{"formula": "Cu₅Ge", "sg": "#155", "xc": "DFT-PBEsol", "average DOS within approximately ±0.4 eV of the Fermi level [states/eV per atom]": 0.273}
{"formula": "Sr₂Au₃Sn₄Ge", "sg": "#21", "case": "Pt dopant on an Au site (Pt_Au) (5-fold site), substitution level 1/9", "xc": "HISS", "average DOS within approximately ±0.4 eV of the Fermi level [states/eV per atom]": 0.277}